{"compound": "MgO", "space_group": "Fm-3m", "system": "nickel incorporated on the magnesium sublattice (Ni_Mg), charge q = 0, 2S = 2", "method": "HSE06", "radial distance R of the 6 nearest O atoms from Ni [Å]": 2.11, "stretching force constant between nickel and each of its 6 nearest oxygen atoms [eV/Å²]": 2.1}
{"compound": "wurtzite ZnO", "space_group": "P6_3mc", "system": "nickel incorporated on the zinc sublattice (Ni_Zn), defect charge +1, spin magnetic moment 3 μB", "method": "PBEsol", "radial distance R of the 4 nearest O atoms from Ni [Å]": 1.89, "stretching force constant between nickel and each of its 4 nearest oxygen atoms [eV/Å²]": 7.4}